titanium dioxide in No. 225, on the lattice of HfO2 / GGA-PBEsol / average nearest-neighbor distance ⟨dNN⟩: 2.184 angstrom / mean Ti-site bond distance (CN = 8): 2.184 angstrom
Ni2RuSi6 in No. 164, +2.4% biaxial strain in the (0001) plane, other dimensions held / GGA-PBEsol / average nearest-neighbor distance ⟨dNN⟩: 2.380 angstrom / shortest Si–neighbor distance in the first coordination shell: 2.341 angstrom / first-shell Si bond distance (max.): 2.850 angstrom
ordered In0.5Ga0.5Sb in No. 156, +2% biaxial strain in the (0001) plane, other dimensions held / GGA-PBEsol / average nearest-neighbor distance ⟨dNN⟩: 2.725 angstrom / shortest In–neighbor distance in the first coordination shell: 2.804 angstrom / first-shell In bond distance (max.): 2.837 angstrom
titanium disulfide, two-dimensional structure / GGA-PBE / average nearest-neighbor distance ⟨dNN⟩: 2.429 angstrom / thickness excluding van der Waals radii: 2.837 angstrom / a-axis lattice constant: 3.415 angstrom / mean Ti-site bond distance (CN = 6): 2.429 angstrom
gallium, two-dimensional structure / GGA-PBEsol / average nearest-neighbor distance ⟨dNN⟩: 2.619 angstrom / thickness excluding van der Waals radii: 2.619 angstrom / a-axis lattice constant: 2.844 angstrom / unit-cell edge length b: 4.571 angstrom / mean Ga-site bond distance (CN = 3): 2.667 angstrom
Al3PAsSb in No. 8, on the lattice of Ga3PAsSb / GGA-PBE / average nearest-neighbor distance ⟨dNN⟩: 2.457 angstrom / mean Al-site bond distance (CN = 4): 2.522 angstrom
Sn4Ag3 in No. 38, on the lattice of Ag3In4 / r2SCAN meta-GGA / average nearest-neighbor distance ⟨dNN⟩: 2.925 angstrom / avg. 1NN shell distance (Sn site): 3.164 angstrom
InNO3 in No. 160, on the lattice of AgNO3 / GGA-PBEsol / average nearest-neighbor distance ⟨dNN⟩: 1.531 angstrom / mean In-site bond distance (CN = 6): 2.636 angstrom